crystal, space group, system, method, remark, result, experimental value
Zn₃HgCd₂O₆, P3m1, on the lattice of Mg2HgZn3O6, HSE06, -, theoretical lowest direct bandgap 0.429 eV, -
NiPtCoSi₃, R3m, -, RPA@r2SCAN, -, enthalpy of formation -0.23 eV/atom, -
NiPtCo₂Mo₂, P4/mmm, -, LDA, doubtful: it includes the strain energy of another functional's geometry, enthalpy of formation 0.06 eV/atom, -
ReB3, R-3m, -, WC, -, V/N 9.1 Å³ per atom, -
V₂Li₂SeS₅, P1, -, HSE06, -, density 2.523 g/cm3; ⟨d_NN⟩ 2.183 Å; a 6.485 Å; cell parameter along the b axis 6.536 Å; c 6.753 Å; mean shortest distance from Se to any other atom 2.162 Å, -
MnCu₂GeSe₄, I-42m, -, HSE06, -, V/N 22.8 Å³ per atom, -
Pt₂PdSrO₆, Cmmm, +1.5% biaxial strain in the (100) plane, PBEsol, -, lowest zone-center optical phonon frequency (negative if imaginary) 106.5 cm-1, -
AuAl, P-6m2, -, LDA, -, theoretical energy band gap 0.00 eV, "AuAl (monoclinic B31, P21/m): band gap 0 eV (metallic, no gap)"
AlMnF₅, Immm, +2.4% biaxial strain in the (100) plane, mTASK, -, net magnetization 0.71 μ_B/atom, -
ZnPtMg, Pm, -, AM05, doubtful: it includes the strain energy of another functional's geometry, enthalpy of formation -0.51 eV/atom, -
TlCs₂PO₄, Imm2, -, PBEsol, -, enthalpy of formation -1.98 eV/atom, -
Ti₂ZrTe₆, P-31m, -, HSE06, -, electronic DOS in a window of about ±0.2 eV centered on the Fermi energy 0.261 states/eV per atom, -
HgYNS, R-3m, -, rVV10, doubtful: the cell is unstable against strain in DFT, stiffness matrix element C11 62.80 GPa; stiffness matrix element C12 8.06 GPa; stiffness matrix element C13 29.61 GPa; stiffness matrix element C33 57.62 GPa; stiffness matrix element C44 -22.34 GPa, -
NbScSrBaO₆, Cm, +1% biaxial strain in the (001) plane, r2SCAN+D3(BJ)-ATM, -, theoretical lowest direct bandgap 3.319 eV, -
BiTeF, P63mc, +1% biaxial strain in the (0001) plane, HSE06, -, theoretical energy band gap 1.86 eV, -
SrMgPdGe2, I-4m2, -, PBEsol, -, lowest zone-center optical phonon frequency (negative if imaginary) 87.52 cm-1, -